First-principles data

- CaB2O3F2 [P31m]: PBEsol harmonic mean of the directional hole effective masses 1.661 m0, second-order elastic constant C$_{11}$ 234.4 GPa, second-order elastic constant C$_{12}$ 76.62 GPa, second-order elastic constant C$_{13}$ 6.95 GPa, second-order elastic constant C$_{33}$ 125.3 GPa